Calculated properties

O atom in an interstitial position near the boundary between orthorhombic Hf0.5Zr0.5O2(100) and amorphous SiO2, 1.6 Å into the orthorhombic Hf0.5Zr0.5O2 from interface 2, bonded to 2 Hf + 1 O + 1 Zr at charge +2, bonded to 1 Hf + 2 Zr at charge -2 by r²SCAN (remark: one site in one model; includes a wider rearrangement of the stack; the defect moves or rebonds away from this site; the same calculation in HSE06 missed its lab check) -> transition level above valence band of orthorhombic Hf0.5Zr0.5O2 (0/-2) 1.33 eV